DFT results

With r2SCAN meta-GGA, we obtain for the (100) face of orthorhombic Sr2Ni3 intermetallic (Immm) (4.2 Å thick) a DOS near EF (about ±0.2 eV) of 1.595 states/eV per atom.
With r2SCAN+rVV10, we obtain for a sheet of Sc2S2BrI (Pmm2) (2 layers) (remark: doubtful) a VBM depth below vacuum of 6.37 eV.
With HSE06 hybrid DFT, we obtain for neutral antisite Se on the Ga sublattice in monoclinic GaY4TeSe2 (P2/m) (32-atom host supercell, chemical potentials taken from the elemental phases) (remark: doubtful: it includes the strain energy of another functional's geometry) an E_form of -2.54 eV.
Calculations on tetragonal Ac2SrS2H4 (I4/mmm) with r2SCAN+SOC yield a direction-averaged hole mass mh (harmonic mean) of 0.487 m_0.
With r2SCAN meta-GGA, we obtain for Ga substituting for Sn (site 1 of 2) in InSn3Te4 (P4/mmm) (1 in 12) a DOS near EF (about ±0.4 eV) of 0.271 states/eV per atom.
Calculations on InGa2Al3P6 (C2) with HSE06 hybrid DFT yield a formation energy of -0.59 eV per atom.
Calculations on tetragonal ScHfZn2 intermetallic (P4/mmm) with DFT (PBEsol) yield a lowest zone-centre optic mode frequency (negative when imaginary) of 121.7 cm^-1.
Calculations on a neutral S-on-Se antisite (next to 2 Nb and 1 Pd) in PdNb2S2Se4 (C2/m) (27-atom cell) with r2SCAN+rVV10 yield an average outward displacement of the defect's nearest neighbors of -0.015 Å and a greatest distance moved by any host atom of 0.045 Å.
Calculations on the (100) face of tetragonal CaZnGa3 intermetallic (I4mm) (8.3 Å thick) with HSEsol yield a DOS near EF (about ±0.2 eV) of 0.352 states/eV per atom.
Calculations on a Bi atom occupying a Li lattice site (site 2 of 2) in hexagonal LiO (P63/mmc) (site fraction 1/16) with DFT-LDA yield an energy of substitution of 0.78 eV.
Calculations on Ba2MgAu (R3m) with r2SCAN+SOC yield a DOS near EF (about ±0.2 eV) of 0.901 states/eV per atom and a mean carrier speed at the Fermi energy of 3.304 10⁵ m/s.
Calculations on monoclinic hafnium tantalum tungsten carbide HfTa2WC4 (P2/m) with HSE06 hybrid DFT yield a DOS near EF (about ±0.4 eV) of 0.256 states/eV per atom.
Calculations on a Fe atom occupying a W lattice site in scheelite WCaO4 (x_Fe = 25%) with HSE06 hybrid DFT yield a lattice parameter a of 5.215 Å, a unit-cell edge length c of 11.50 Å, a ⟨dNN⟩ (dopant site, 4-fold coordination) of 1.633 Å and a change in average atomic volume of -0.975 %.
With N12, we obtain for tetragonal calcium silver indium selenide Ca2AgInSe4 (I-42m) a C33 of 45.26 GPa, a C44 of 3.96 GPa, a highest Γ-point phonon frequency of the simulation cell of 210.4 cm^-1, an isotropic Poisson ratio (VRH) of 0.438, a polycrystalline longitudinal sound velocity of 3.302 km s⁻¹ and a transverse sound velocity vt of the polycrystalline aggregate of 1.101 km s⁻¹.
With PET-OMat-S (machine-learned potential), we obtain for a neutral Te vacancy (site 2 of 2) in Y6Si2SbTe3 (P-1) (36-atom cell, from the pure elements) an E_form of 3.72 eV.
With DFT (PBEsol), we obtain for the (110) surface of Ir5CoAl4 (P4/mmm) (4.2 Å film) a mean NN distance of 2.545 Å, a height difference between the highest and lowest nuclei in the film of 2.300 Å and a minimum nearest-neighbour distance of 2.482 Å.